Computed values

Q: What does DFT-PBE give for rhombohedral CoIr (R-3m) (-1.2% uniaxial deformation along [0001])?
A: The magnetic moment per atom is 0.00 Bohr magnetons per atom.

Q: What does PBE+D3(BJ) give for VCl3 (R-3) (at 6 GPa)?
A: The magnetic moment per atom is 0.50 Bohr magnetons per atom.

Q: What does DFT-r2SCAN give for hexagonal B2Mn (P6/mmm) (remark: not the ground state)?
A: The magnetic moment per atom is 0.97 Bohr magnetons per atom.
When B2Mn (P6/mmm) is measured, the saturation moment per atom is 0.0633 μB (AlB2 type).

Task: estimate the BLYP result for Pb2CoZnS4 (P4/mmm) (at 2 GPa).
Answer: magnetic moment per atom 0.18 Bohr magnetons per atom

Task: estimate the AM05 result for hexagonal Ge6Mn3V3Y (P6mm) (constrained to the YMn3Nb3Ge6 lattice).
Answer: magnetic moment per atom 0.50 Bohr magnetons per atom

Task: estimate the PBE+U result for monoclinic F6LiTl2V (C2/c).
Answer: magnetic moment per atom 0.00 Bohr magnetons per atom

Task: estimate the DFT-PBEsol result for cubic Heusler GaMn3 (remark: not the ground state).
Answer: magnetic moment per atom 0.72 Bohr magnetons per atom
When GaMn3 (cubic D0_3, Fm-3m) is measured, the saturation moment per atom is 0.133 μB (film, 300 K, on V-buffered MgO, possible atomic disorder).

Q: What does HSEsol give for trigonal Br2V (P-3m1) (constrained to the VI2 lattice)?
A: The magnetic moment per atom is 1.00 Bohr magnetons per atom.

Task: estimate the PBE+U result for monoclinic CrFeLu2O6 (P21/c).
Answer: magnetic moment per atom 0.20 Bohr magnetons per atom

Q: What does WC give for MgFe2O4 (I41/amd)?
A: The magnetic moment per atom is 0.00 Bohr magnetons per atom.
Experiment gives MgFe2O4 (spinel, Fd-3m) a saturation moment per atom of 0.157 μB (extrapolated to 0 K).

Task: estimate the DFT-PBEsol result for hexagonal BiMn (P63/mmc) (-1.2% (0001) biaxial strain).
Answer: magnetic moment per atom 1.66 Bohr magnetons per atom
As measured, unstrained BiMn (NiAs type, low-temperature phase, P63/mmc) has a saturation moment per atom of 1.92 μB.

Q: What does DFT-PBE give for tetragonal B2Fe2Y (I4/mmm) (-4.5% (100) biaxial strain)?
A: The magnetic moment per atom is 0.26 Bohr magnetons per atom.